Within B3PW91, trigonal ordered Cd0.5Hg0.5Se (space group P3m1) (lattice parameters set to CdHgS2 values) is found to have a calculated smallest direct gap of 1.069 eV. GeSiO4 (space group C2) (+0.75% biaxial strain in the (001) plane) was studied in DFT (PBE), where its calculated smallest direct gap equals 4.175 eV. trigonal yttrium orthoscandate (YScO3) (space group P3m1) was studied in mBJ, where its calculated smallest direct gap equals 5.218 eV. Within DFT (PBE), orthorhombic AlN4ScY2 (space group Pmm2) is found to have a calculated smallest direct gap of 1.369 eV. Within mBJ, tetragonal HfO6SnSr2 (space group P4/m) (at a pressure of 12 GPa) is found to have a calculated smallest direct gap of 6.076 eV. tetragonal AlN2Y (space group P4/mmm) was studied in HSEsol, where its calculated smallest direct gap equals 1.564 eV. Ga3AlP3As (space group P3m1) was studied in GW (G0W0 from PBE), where its calculated smallest direct gap equals 1.852 eV. Within DFT (PBE), Pb2SnSe2Te (space group P3m1) (at 1.5 GPa) is found to have a calculated smallest direct gap of 0.203 eV. Sc2GaN3 (space group Immm) was studied in DFT (LDA), where its calculated smallest direct gap equals 1.618 eV. Within B3PW91, monoclinic PbSSeSn (space group Pm) ((001) biaxial strain, ε = -3%) is found to have a calculated smallest direct gap of 1.615 eV. monoclinic Ba3I4O2Sr (space group Cm) (uniaxial [010] strain of -3.6%) was studied in HSE06@PBE, where its calculated smallest direct gap equals 4.462 eV. Within HSEsol, rhombohedral magnesium diiodide (MgI2) (space group R-3m) ((0001) biaxial strain, ε = +3%) is found to have a calculated smallest direct gap of 4.223 eV.